DFT results

According to DFT-PBE, CsCd4As3 (space group P4/mmm, tetragonal) has a formation energy of -0.26 eV per atom. At the PET-OMAD-S (machine-learned potential) level, AuSn8Sb (space group C222, orthorhombic) (+1.5% isotropic strain within the (001) plane) shows a volume of 26.8 Å³ per atom.